First-principles data

Calculations on interstitial Fe inside the layer in free-standing monolayer 1T-SnS2 with r2SCAN+rVV10 (remark: the same atoms are lower as another defect; not checked against measurements) yield a binding energy of the free neutral atom to the sheet (positive if bound) of 3.20 eV.